{"formula": "In(CH3)3 adsorbed on the clean IrO2(110) surface", "case": "coverage 0.83 per nm², reacted: split into InCH3 (on Ir and O), CH3 (on O) and CH3 (on Ir), 2 In-C bonds opened", "xc": "r²SCAN+rVV10", "remark": "distant slab atoms move, so it may depend on the cell's size; the thin slab distorts", "non-local van der Waals contribution to the adsorption energy [eV]": -0.58}